{"formula": "SrFe2SiP", "sg": "I4mm", "xc": "MACE-MPA-0 (machine-learned potential)", "shear modulus (Hill average) [GPa]": 58.48, "Young's modulus (Hill average) [GPa]": 143.6, "elastic constant C11 [GPa]": 199.0, "elastic constant C12 [GPa]": 47.93, "elastic constant C13 [GPa]": 63.20, "elastic constant C33 [GPa]": 91.82}
{"formula": "Ga5N4P", "sg": "Imm2", "xc": "PBEsol", "shear modulus (Hill average) [GPa]": 87.31, "Young's modulus (Hill average) [GPa]": 220.4, "Poisson's ratio (Hill average)": 0.262, "Vickers hardness (empirical estimate) [GPa]": 13.18, "longitudinal speed of sound in a polycrystal [km/s]": 6.925, "transverse speed of sound in a polycrystal [km/s]": 3.933}